| crystal | space group | case | experimental value | method | result |
|---|---|---|---|---|---|
| Na2SeO4 (disodium selenate) | Fddd | - | Na2SeO4 (orthorhombic, Fddd): density 3.213 g/cm³ (290.55 K) | r²SCAN+rVV10 | density 3.36 g/cm³; energy above competing phases 7 meV/atom; cohesive energy 3.84 eV/atom |
| SnGe8 | P-3 | - | - | r²SCAN+rVV10 | volume 24 Å³/atom |
| Li2Ni3O2F4 | C2/m | - | - | r²SCAN+U | calculated least direct gap 3.31 eV |
| Ta4Mo3C8 | I4/mmm | - | - | r2SCAN | volume 11 Å³/atom |
| Cd2AlTaO6 | R-3 | - | - | HSE06 | calculated band gap 4.0 eV |
| Ca2Pt3O8 | R-3m | - | - | r2SCAN | density 7.67 g/cm³; energy above competing phases -19 meV/atom; cohesive energy 4.92 eV/atom |
| L12 Pt3Al | - | (1 1 1) surface, slab: large | - | RPBE | adsorption energy of H by RPBE -0.50 eV; adsorption energy of CO by RPBE -1.63 eV; adsorption energy of H less that of CO by RPBE 1.13 eV |
| Ca2Ni3O8 | C2/m | (310) surface, no spin | - | r²SCAN+U+rVV10 | surface energy 1.6 J/m2 |
| CaY2Cu2 | P4/mbm | - | - | r2SCAN | volume 24 Å³/atom |
| BeZn2Si3As6 | Fdd2 | - | - | r2SCAN | electronic permittivity by r2SCAN 10.54 |
| PbO (lead monoxide) | Ibam | - | PbO (litharge (tetragonal), P4/nmm): density 9.3 g/cm³; PbO (phase not stated): cohesive energy 661.5 kJ/mol (298 K) | r²SCAN+rVV10 | density 9.58 g/cm³; energy above competing phases 9 meV/atom; cohesive energy 4.24 eV/atom |
| CsIn2GaTh3Te3 | Immm | - | - | r²SCAN+rVV10 | density 7.31 g/cm³; energy above competing phases 145 meV/atom; cohesive energy 4.48 eV/atom; states at Fermi level 0.34 per eV per atom |
| Tl2Ba3O6 | I4/mmm | - | - | r2SCAN | shear modulus 28 GPa; Young's modulus 76 GPa |
| OsW17S36 | Amm2 | - | - | vdW-DF3-opt2 | density 7.69 g/cm³; energy above competing phases 41 meV/atom; states at Fermi level 0.11 per eV per atom |
| CsPd5AlS2 | P4/mmm | - | - | r2SCAN | bulk modulus 65 GPa |
| Zr2CN | R-3m | (10-14) surface | - | r2SCAN | surface energy 1.6 J/m2 |